## Ta4Nb2W3 [I4/mmm]
DFT (r2SCAN) results
magnetization M: 0.00 μB/atom

## Th2S3-type dititanium trioxide
DFT (r2SCAN) results
magnetization M: 0.00 μB/atom

## Li₂S₃Sn [C2/c]
r²SCAN+rVV10 results
magnetization M: 0.00 μB/atom

## Sr3Ag4Si4 [Immm]
DFT (r2SCAN) results
magnetization M: 0.00 μB/atom

## GaNi₉Sr₂ [Cmmm]
DFT (r2SCAN) results
magnetization M: 0.27 μB/atom

## Zn4Ni5Te3O18 [C2/c]
r²SCAN+U results
remark: the magnetic order is undecided
magnetization M: 0.00 μB/atom

## Bi₈Br₄OsS₁₆Sb₃ [C2/m]
r²SCAN+rVV10 results
magnetization M: 0.00 μB/atom

## AsGaSn₂ [I4̄2d]
r²SCAN+rVV10 results
magnetization M: 0.00 μB/atom

## NbCu [P4/nmm]
r²SCAN+rVV10 results
magnetization M: 0.00 μB/atom

## Ba₃O₇Sr₄ [R3̄m]
r²SCAN+rVV10 results
magnetization M: 0.00 μB/atom

## CoN₃₂Zr₃₁ [Pm3̄m]
DFT (r2SCAN) results
remark: the magnetic order is undecided
magnetization M: 0.04 μB/atom

## HfTi4N [C2/c]
DFT (r2SCAN) results
magnetization M: 0.00 μB/atom

## Bi₂Ge₂S₅ [P3̄m1]
r²SCAN+D4 results
magnetization M: 0.00 μB/atom

## Tl2PbO4 [Pnma]
hybrid DFT (HSE06) results
magnetization M: 0.00 μB/atom

## CdZn4S5 [R3m]
DFT (r2SCAN) results
magnetization M: 0.00 μB/atom

## Er2OS2 [P21/c]
hybrid DFT (HSE06) results
remark: 4f moments left out
magnetization M: 0.00 μB/atom

## Pd₅Sc₄Sr [P4/mmm]
DFT (r2SCAN) results
magnetization M: 0.00 μB/atom

## Al₇La₂₄O₄₈Ti [Cm]
hybrid DFT (HSE06) results
remark: the magnetic order is undecided
magnetization M: 0.01 μB/atom

## AsAuK₂S₄ [P2₁/m]
r²SCAN+rVV10 results
magnetization M: 0.00 μB/atom

## strontium zinc tantalate (Sr₃ZnTa₂O₉) [P3̄m1]
hybrid DFT (HSE06) results
magnetization M: 0.00 μB/atom

## NdNiGa4 [Cmcm]
DFT (r2SCAN) results
remark: 4f moments left out
magnetization M: 0.00 μB/atom

## AgInSeTe [I2₁2₁2₁]
DFT (r2SCAN) results
magnetization M: 0.00 μB/atom

## Sb₄V₃ [C2/m]
r²SCAN+rVV10 results
magnetization M: 0.00 μB/atom

## AlLu₃O₆ [Cmc2₁]
DFT (r2SCAN) results
magnetization M: 0.00 μB/atom

## AsCsPd [Immm]
DFT (r2SCAN) results
magnetization M: 0.00 μB/atom

## Ti16Fe15Sb [Fm-3m]
DFT (r2SCAN) results
magnetization M: 0.27 μB/atom

## α-cesium fluorosulfinate [Pnma]
r²SCAN+rVV10 results
magnetization M: 0.00 μB/atom

## RbFeTi3O8 [Cm]
r²SCAN+U results
magnetization M: 0.00 μB/atom

## orthorhombic dicalcium germanide
r²SCANh results
magnetization M: 0.00 μB/atom

## hollandite-type BaO₁₂Ti₆ [I4/m]
r²SCAN+U results
remark: the magnetic order is undecided
magnetization M: 0.11 μB/atom

## NaTbSe4 [P4/nbm]
DFT (r2SCAN) results
remark: 4f moments left out
magnetization M: 0.00 μB/atom

## Co₁₄FeGe [P4/mmm]
DFT (r2SCAN) results
magnetization M: 1.73 μB/atom